Simulation summary

The reaction [C4H9O3P]H* + MoCl5 → [C4H9O3P]MoCl4* + HCl at a full inhibitor layer of butylphosphonic acid (bound by BuPO3H2 + OH* → PC4H10O3* + H2O; 3.4 per nm²) on amorphous SiO<sub>2</sub> film surface with an areal OH density of 4.1/nm² (1.45 nm² cell) was studied in HSE06-D3(BJ)//r2SCAN+rVV10 (remark: not checked against measurements; an unconfirmed saddle; one patch of a glass that a learned potential made; the slab has a lower form), where its E<sub>TS</sub> relative to the separated reactants equals -0.02 eV and its activation energy E<sub>a</sub> referenced to the adsorbed state equals 0.88 eV.
The reaction [C7H5O2]* + Ru(tmm)(CO)3 → [C7H5O2]Ru(tmm)(CO)2* + CO (Ru(tmm)(CO)3 = tricarbonyl(trimethylenemethane)ruthenium) at a full inhibitor layer of benzoic acid (bound by PhCOOH + NH2* → C7H5O2* + NH3; 4.3 per nm²), less one molecule per cell, on amorphous Si<sub>3</sub>N<sub>4</sub> surface with 4.3 NH<sub>2</sub> nm⁻² and 4.3 NH nm⁻² (1.16 nm² cell) was studied in rev-vdW-DF2//r2SCAN+rVV10 (remark: not checked against measurements; its edge-sharing tetrahedra may be unusually reactive; one patch of a glass that a learned potential made; the slab has a lower form), where its E<sub>TS</sub> relative to the separated reactants equals 1.48 eV, its activation energy E<sub>a</sub> referenced to the adsorbed state equals 1.96 eV, its reaction energy to the adsorbed products, relative to the separated reactants equals 1.34 eV and its energy of the separated products relative to the separated reactants equals 1.36 eV.
The reaction HfCl4 → HfCl3* + Cl* at a full inhibitor layer of methanethiol (bound by MeSH → CH3S* + ½ H2; 8.1 per nm²) on clean W(110) surface (1.48 nm² cell) was studied in optB88-vdW//r2SCAN+rVV10 (remark: not checked against measurements; other bonds change too; the inhibitors move aside, over an unknown barrier), where its E<sub>TS</sub> relative to the separated reactants equals -0.78 eV and its E<sub>TS</sub>(inhibited) − E<sub>TS</sub>(uninhibited), each at its best site equals 1.67 eV.